DFT results

crystal & space group & case & method & remark & result \\
\hline
wurtzite ZnO with Mg on 4.17% of the cation sites & - & stress-free, one quasi-random Zn46Mg2O48 cell, lowest unconstrained path found for polarization reversal in 48 formula units & HSE06 on r2SCAN+rVV10 geometries & - & calculated band gap (at the transition state) 2.67 eV \\
thermal ALD of CuAl2 on Al-terminated θ-CuAl2(001) from [Cu(Me-amd)]2, then Al(C2H5)3 & - & doses: 10 Pa for 2 s then 100 Pa for 10 s, with 5 s purges, Me-amd: N,N'-dimethylacetamidinate & a mean-field microkinetic model on RPBE//rev-vdW-DF2 (worse than guessing on published processes) & this model missed its lab check; growth from the precursor alone may be false; the precursor already loosens a ligand as it lands; the model has no sink for the precursor's carbon, so any that stays limits growth; saturation is unsure, as dense layers rebuild the surface; no growth of CuAl2, with solid C favoured; that may be false, as this functional puts deposition too far uphill & net growth per cycle (GPC) of Al at 200 °C 0.00 atoms/nm²; net growth per cycle (GPC) of Cu at 200 °C 0.00 atoms/nm² \\
Ga substituting for one Cu atom at a depth of 5.4 Å in Cu(100) & - & - & BEEF-vdW on rescaled rev-vdW-DF2 geometries & the same calculation in rev-vdW-DF2 missed its lab check on pure metals & E_subst for Ga replacing Cu, with μ(Ga) = E(GaH3, gas) − (3/2)E(H2, gas) and μ(Cu) = E(solid Cu) per atom -1.73 eV \\
α-quartz SiO2(0001) with 9.7 geminal silanols per nm² & - & ordered monolayer of the aminosilane C6H17NSi (O-H* + R-SiMe2(NMe2) → O-SiMe2R* + HNMe2, R = ethyl) & BEEF-vdW on rev-vdW-DF2 geometries & not checked against measurements; a small difference, which magnifies errors & energy change per molecule added on taking the packing density from 1.95 to 2.44 per nm² (negative if energy is released) -0.7 eV; energy change per molecule added on taking the packing density from 2.44 to 3.25 per nm² (negative if energy is released) 1.7 eV \\
m-HfO2 & - & O vacancy next to a F dopant on an O site (VO–FO), on O bonded to 3 Hf at 2.08 Å on average and O bonded to 3 Hf at 2.08 Å on average, magnetization 0 μB per cell at charge +3 and 1 μB per cell at charge +2 & HSE06 hybrid DFT & the pair isn't bound at some charges; such energies were too low in their lab check & vertical emission energy for radiative electron capture at charge state +3 0.92 eV; vertical photoionization energy for electron emission from charge state +2 3.53 eV \\
fcc copper(111) / fcc aluminum(111) & - & sequence from the lowest layer up, 9:7 near-coincidence of surface cells, strains within 0.7%, 19° rotation between one crystal's close-packed rows and the next's & LAK + Landauer transport & the same calculation in r2SCAN missed its lab check; an idealized interface & Sharvin-corrected specific resistance 0.408 fΩ m²; average electron reflection coefficient, incident from the bottom Cu 26.7 %; ⟨R⟩ for electrons impinging from the top Al lead 39.6 %; Landauer conductance per unit area 0.8133 ×10¹⁵ S/m² \\
beta-Ga2O3 & #12 & Bi dopant on a Ga site (BiGa), minimum-energy configuration at every charge state & HSE06 hybrid DFT & the supercell may bias an open shell's anisotropy; not checked against measurements & strain derivative of the defect formation energy, dE_f/dε, for biaxial tension in the (001) plane, q = +1, E_F at the VBM -230 meV/%; strain coefficient of the formation energy for uniaxial stress along [100], tension positive, charge state q = +1, E_F = VBM -41 meV/% \\
the gas-phase addition MoOCl4 + N2H4 → Mo(NH2NH)(OH)Cl4 & - & - & ωB97X-D3(BJ) & - & entropy of reaction at 298 K and 1 bar -174.3 J/(mol K); zero-point energy correction to the reaction enthalpy 7.9 kJ mol⁻¹ \\
silicon dangling bond back-bonded to three nitrogen atoms near the interface of Si3N4 on polar GaN faces & - & 1.0 Å into the amorphous Si3N4 from interface 2, the N face, (000-1), of GaN against Si3N4, total charge 0, reaction: Si-H + HF → Si-F + H2 & r2SCAN meta-GGA & one path at one site in one model; not checked against measurements & E_a,fwd 1.96 eV; reverse barrier 1.78 eV; ΔE = E_final − E_initial 0.18 eV \\
wurtzite GaN & #186 & Ti in an interstitial position (Ti_{i}), charge +1, spin 3/2, about C3v symmetry, nucleus: Ga with 4 N at 1.95 to 1.96 Å, 3.8 Å from the atom with the most spin, mean of 3 alike & r2SCAN on HSE06 geometries & the ground state is unsure & ⁶⁹Ga quadrupole coupling constant -2.56 MHz; spin-up minus spin-down electron count in the atom's Voronoi cell 0.011 electrons \\
the aqueous equilibrium [Sb(C2O4)(OH)(H2O)] ⇌ [Sb(C2O4)(OH)2]⁻ + H⁺ & - & ligand, in any protonation state: oxalate & PBE0-D3(BJ)/SMD//B3LYP-D4 with 12 explicit outer waters & the same calculation in ωB97M-V/SMD missed its lab check; the method's mean absolute error on like measurements is 2.2 log units & pKa (25 °C) 2.2 \\
bare RuAl(110) & - & surface Ru atom (bonded to H, 6 Al and 4 Ru, and to C of the adsorbate; level with the adsorbate-free surface's top heavy atom) beside reacted HfCp(NMe2)3 (split into C11H22HfN3 (on Al and Ru) and H (on Ru)), coverage 1.00 per nm² & PBEsol ΔSCF on r2SCAN+rVV10 geometries & its lab check passed, but had no case like this; its calibration, in a metal, may not carry over; other products may be lower & binding energy E_b of the ruthenium 3d5/2 level with respect to the Fermi energy after calibration to one experimental line 278.68 eV \\